Calculated properties

At the r2SCAN level, ordered Si-for-W substitution (1 per 16 W sites) in W (space group No. 229) (charge-neutral W₁₅Si cell with Pm-3m symmetry) (remark: good to about 1 Å³) shows a volume change per Si atom relative to the pure host of -3.7 Å^3.